Calculated properties

We ran r²SCAN+U on a (10-10) slab of SrMgCoF6 [P-31c, #163] (top layer a half-occupied layer of Sr2F4, then MgCo) and found that its F surface-atom displacement along the outward normal, referenced to the slab center is -0.06 Å and its Sr surface-atom displacement along the outward normal, referenced to the slab center is -0.51 Å.